rev-vdW-DF2 gives the band of the Si-O stretch of OH bonded to Si (the lower in wavenumber of 2 such; one mode per cell) at the reacting site after the step O-H* + SiMe3(NMe2) → O-SiMe2(NMe2)* + CH4 on a-SiO2 with 4.1 surface OH sites per nm² (1.5 nm² cell) (remark: not checked against measurements; one small patch, and a learned potential made the glass; the product may have lower forms) an IIR per cell (E ⊥ surface) of 5.1 km/mol.